Computed values

Compound  Case  Theory  Remark  log10 of the ratio of the uptake rate on Cu(111) to that on SiOCH at 150 °C  log10 of the ratio of the uptake rate on Cu(111) to that on SiOCH at 250 °C
uncovered Cu(111) compared with a SiOCH surrogate, methylated amorphous SiO2 carrying 2.8 Si-bound CH3 and 1.4 OH per nm²  initial uptake of RuO4 after the inhibitor hexanethiol (100 Pa; a full layer wherever it stays), precursor at 10 Pa  transition-state theory on optB88-vdW//r2SCAN+rVV10 (no better than guessing on published processes)  r2SCAN+rVV10 missed its lab check on sticking probabilities; first steps on ideal surfaces, not a film's selectivity; one patch of a glass that a learned potential made; the slab may have a lower form; this approach missed its lab check on selectivity; uptake on Cu(111) is rough; uptake on SiOCH may be too low  -5.0  -3.9